Calculated properties

With BLYP, we obtain for HgMn in P4/mmm, No. 123 (at the lattice parameters of PtMn) a total magnetic moment per atom of 0.00 μ_B/atom.
With PBE, we obtain for Fe2PtPd in P4/mmm (-3% biaxial strain in the (100) plane) a total magnetic moment per atom of 1.61 μ_B/atom.
Calculations on RuIr2NbO8 in Cmm2, No. 35 (uniaxial strain ε = +1.6% along [001]) with vdW-DF-cx yield a total magnetic moment per atom of 0.00 μ_B/atom.
Calculations on Gd2Co2AlAs in P4mm, No. 99 with WC yield a total magnetic moment per atom of 2.47 μ_B/atom.
With rev-vdW-DF2, we obtain for Ir3Co7 in P3m1, No. 156 (at 5 GPa) a total magnetic moment per atom of 1.13 μ_B/atom.
Calculations on stannite-type Cu2FeGeS4 (uniaxial strain ε = +1.6% along [001]) with PBEsol (remark: not the ground state) yield a total magnetic moment per atom of 0.49 μ_B/atom.
Calculations on CaHfCo5Ni5 in Cmm2, No. 35 (uniaxial strain ε = -1.2% along [010]) with LDA yield a total magnetic moment per atom of 0.61 μ_B/atom.
Calculations on Gd3RuO7 in Cmcm, No. 63 with PBE+U yield a total magnetic moment per atom of 0.00 μ_B/atom.
With LDA (VWN), we obtain for TiCoMoAl in F-43m, No. 216 (at the lattice parameters of TiWMoAl) a total magnetic moment per atom of 0.68 μ_B/atom.
With PBE, we obtain for Fe3CoNi2 in P4/mmm, No. 123 (ε_biax = +2% in the (001) plane, all other strains zero) a total magnetic moment per atom of 1.81 μ_B/atom.
With PBE+U, we obtain for Zn2V3O8 in P31c a total magnetic moment per atom of 0.23 μ_B/atom.
Calculations on AgMnOF3 in P21, No. 4 with PBE+U yield a total magnetic moment per atom of 0.50 μ_B/atom.